Calculations on Sc3ZrAu4 in R-3m with r2SCAN meta-GGA yield a mean Sc Bader volume of 11.0 Å3, a mean Zr Bader volume of 14.7 Å3 and a mean Au Bader volume of 27.2 Å3.
With r2SCAN meta-GGA, we obtain for rhombohedral CrMn3Nb2 in R-3m, rhombohedral an ε_2 at 0.5 eV excluding the intraband (Drude) term of 70, an ε_2 at 0.75 eV excluding the intraband (Drude) term of 46, an ε_2 at 1 eV excluding the intraband (Drude) term of 37, an ε_2 at 1.25 eV excluding the intraband (Drude) term of 39, an ε_2 at 1.5 eV excluding the intraband (Drude) term of 36 and an ε_2 at 2 eV excluding the intraband (Drude) term of 31.
With r2SCAN meta-GGA, we obtain for Pr3NbO4Cl6 in P63/m a Bader partial charge averaged over Pr sites of 2.23 e, a Bader partial charge averaged over Nb sites of 2.84 e, a Bader partial charge averaged over O sites of -1.26 e and a Bader partial charge averaged over Cl sites of -0.75 e.
With r2SCAN meta-GGA, we obtain for trigonal IrPt7Rh4 in P-3m1, trigonal a minimum Rh–Pt interatomic distance of 2.72 Å and a minimum Ir–Pt interatomic distance of 2.74 Å.
With r²SCAN+rVV10, we obtain for orthorhombic K2SnTe3 in Cmce, orthorhombic a convex hull distance ΔE_hull of 0.0 meV per atom, a cohesive energy (E_coh) of 2.98 eV atom⁻¹, a theoretical density of 4.49 g/cm³ and a SOC-corrected formation energy of -0.835 eV atom⁻¹.
With r2SCAN meta-GGA, we obtain for Nb6NiSn2 in P-62m an average volume per atom of 18.3 A^3/atom.
With r2SCAN meta-GGA, we obtain for tetragonal MoPt in P4/mmm, tetragonal an electronic density of states N(E_F) with SO coupling of 0.56 per eV per atom.
With r²SCAN+rVV10, we obtain for monoclinic C4H8CuN4O8 in C2/c, monoclinic a valence-band separation E_v1 − E_v2 within the VBM spin channel of 0.25 eV.
Calculations on PtCu2Sn8 in C2/m with r2SCAN meta-GGA yield a mean Pt Bader volume of 23.1 Å3, a mean Cu Bader volume of 15.7 Å3 and a mean Sn Bader volume of 26.6 Å3.
With r2SCAN meta-GGA, we obtain for TbPt2Si2 in I4/mmm a D(E_F) of 0.52 per eV per atom.
With r²SCAN+rVV10, we obtain for orthorhombic Ag2Se2SnTe in Cmc21, orthorhombic a centre of gravity of the occupied Te 5s states with respect to the top of the valence band of -11.61 eV, a number of 5p electrons per tellurium atom in filled states of 4.4, a centre of gravity of the occupied Te 5p states with respect to the top of the valence band of -3.00 eV, a number of 4p electrons per selenium atom in filled states of 4.7 and a centre of gravity of the occupied Se 4p states with respect to the top of the valence band of -2.89 eV.
With r2SCAN meta-GGA, we obtain for rhombohedral O8Rb3Ru2 in R-3m, rhombohedral a spontaneous magnetization of 0.15 T and a spin polarisation at the Fermi level of 100 %.
Calculations on rhombohedral Pt2SeTe2 in R-3m, rhombohedral with r²SCAN+rVV10 yield a maximum ρλ over the transport axes of 55.5 ×10⁻¹⁶ Ω m².
With r²SCAN+rVV10, we obtain for TiBr4 in P21/c an electron effective mass of 13.00 m_e.
With r2SCAN meta-GGA, we obtain for hexagonal Al2Cu4HfZr in P-6m2, hexagonal a small-sphere absorption in water over the 400–700 nm range of 13 μm²/μm³ and a small-sphere absorption in water over the 700–1350 nm range of 4.9 μm²/μm³.
With r2SCAN meta-GGA, we obtain for rhombohedral Li2MgPt2Si2 in R-3m, rhombohedral a small-sphere absorption in water over the 400–700 nm range of 25 μm²/μm³ and a small-sphere absorption in water over the 700–1350 nm range of 3.9 μm²/μm³.
With r2SCAN meta-GGA, we obtain for tetragonal C4UW4 in P4/m, tetragonal an average volume per atom of 12.3 A^3/atom.
Calculations on hexagonal Al3Sn2Y3Zn in P-62m, hexagonal with r2SCAN meta-GGA yield a 4d-projected local density of states at the Fermi level per eV per yttrium atom of 0.73, a 3d-projected local density of states at the Fermi level per eV per zinc atom of 0.017, a 3p-projected local density of states at the Fermi level per eV per aluminum atom of 0.20, a 5s-projected local density of states at the Fermi level per eV per tin atom of 0.007 and a 5p-projected local density of states at the Fermi level per eV per tin atom of 0.21.
With r²SCAN+rVV10, we obtain for Ba2CaAg2S4 in C2/m a single-crystal elastic constant C44 of 22.3 GPa, a single-crystal elastic constant C55 of 30.6 GPa, a single-crystal elastic constant C66 of 26.1 GPa, a single-crystal elastic constant C15 of 0.8 GPa, a single-crystal elastic constant C25 of -0.8 GPa and a single-crystal elastic constant C35 of 1.2 GPa.
Calculations on trigonal Ba2Cd2O2SeTe in P3m1, trigonal with r²SCAN+rVV10 shifted to the HSE06 gap yield an ordinary refractive index at 589 nm of 2.50 and a c-axis refractive index at 589 nm of 2.30.
Calculations on CaZr(BO3)2 in R-3 with r2SCAN meta-GGA yield a mean Ca Bader volume of 12.0 Å3, a mean Zr Bader volume of 10.0 Å3, a mean B Bader volume of 1.6 Å3 and a mean O Bader volume of 14.7 Å3.
Calculations on orthorhombic AgAuF4 in Immm, orthorhombic with r²SCAN+rVV10 yield an electron effective mass of 3.80 m_e.
Calculations on NiAu2Zn in Fm-3m with r2SCAN meta-GGA yield an ε_2 at 3 eV excluding the intraband (Drude) term of 9.7 and an ε_2 at 5 eV excluding the intraband (Drude) term of 7.3.
Calculations on cubic CaCu4Ge in F-43m, cubic with r2SCAN meta-GGA yield an enthalpy of formation of -0.12 eV atom⁻¹.
With r²SCAN+rVV10, we obtain for monoclinic MoO3 in Pc, monoclinic a minimum Mo–O interatomic distance of 1.75 Å.
With r2SCAN meta-GGA, we obtain for orthorhombic Al3Ti2Zn in Cmmm, orthorhombic a CIELAB lightness L* of 79, a color coordinate a* of -2, a colour coordinate b* of 7 and a chroma C* of 7.
Calculations on triclinic FeO8V3 in P-1, triclinic with r²SCAN+U yield a B/G of 2.57, a speed of longitudinal sound waves of 7.82 km s⁻¹, a transverse wave speed c_T of 3.96 km s⁻¹, a Debye-averaged speed of sound of 4.44 km s⁻¹, a Debye temperature of 585 K and a minimal lattice thermal conductivity (k_min) of 1.7 W/m·K.
With r²SCAN+rVV10, we obtain for monoclinic AcLaNa2Te4 in P2/m, monoclinic a zz component of the La electric-field-gradient tensor in its principal axis system of 1.37 ×10²¹ V/m², an EFG asymmetry (La) of 0.21, a modulus of the lanthanum nuclear quadrupole coupling e²Qq/h of 6.83 MHz, a highest nuclear quadrupole resonance frequency of lanthanum of 1.46 MHz, a zz component of the Ac electric-field-gradient tensor in its principal axis system of 4.12 ×10²¹ V/m² and an EFG asymmetry (Ac) of 0.37.
With r²SCAN+U, we obtain for cubic MnO6Ra2Th in Fm-3m, cubic an average on-site plus induced spin moment μ_s per Mn of 3 Bohr magnetons.
With HSE06 hybrid DFT, we obtain for monoclinic La2MnO6Zn in C2/m, monoclinic a calculated minimum direct energy gap of 3.59 eV.
With r2SCAN meta-GGA, we obtain for cubic IrNiTaZn in F-43m, cubic a wavelength of the dip in R(λ) of 510 nm and a reflectance at the dip of 45 %.
With r²SCAN+rVV10, we obtain for monoclinic Cs4Se4Th in C2/m, monoclinic a Bader partial charge averaged over Cs sites of 0.75 e, a Bader partial charge averaged over Th sites of 2.26 e and a Bader partial charge averaged over Se sites of -1.31 e.